crystal & symmetry & case & method & remark & result \\
\hline
tetragonal LiBa$_{2}$NS & P4/mmm & - & r2SCAN+D3(BJ) & - & DOS within ~0.2 eV of E$_{F}$ 0.096 states/eV per atom \\
monoclinic TeBr$_{3}$ & Cm & at 2 GPa & PET-OMat-S+D3(BJ) (machine-learned potential) & without LO-TO splitting & top zone-centre optical mode 227 cm-1 \\